Computed values

formula & symmetry & system & method & remark & highest Γ-point phonon frequency [1/cm] \\
\hline
HgZn$_4$Te$_5$ & R3m & at a pressure of 2 GPa & HSE06 & without LO-TO splitting & 204 \\
Ba2Sr2P2O & I4/mmm & -1% biaxial strain in the (001) plane & r²SCAN & without LO-TO splitting & 360 \\